DFT results

crystal; space group; method; remark; enthalpy of formation [eV/atom]
Hf2BiAs; R-3m; r²SCAN; -; -0.62
octafluoronaphthalene (C10F8); -; HSE06+D3(BJ); doubtful: it includes the strain energy of another functional's geometry; -0.77
C5Ge4Si7; Pm; r²SCAN; -; 0.63
Ge2Se3; C2/c; HSE; doubtful: it includes the strain energy of another functional's geometry; -0.04
AgNaKRbF6; F-43m; SevenNet-0 (machine-learned potential); -; -2.11
PtSnS3Se; Pm; r2SCAN+rVV10; -; -0.54
lithium copper fluoride Li3CuF6; R3; GGA-PBEsol; doubtful: the cells may be in different spin or electronic states, so their differences needn't come from the stated change; -2.35
platinum nickel germanide PtNi2Ge4; R-3m; optPBE-vdW; -; -0.26
lead tin magnesium selenide PbSnMgSe3; I4mm; GGA-PBEsol; -; -0.70
titanium tin phosphide Ti2SnP; P63/mmc; AM05; -; -0.86
lead magnesium selenide Pb3MgSe4; I4/mmm; r²SCAN; -; -0.81
Sc-Hf-Ni compound Sc4HfNi5; P4/mmm; GGA-PBEsol; -; -0.49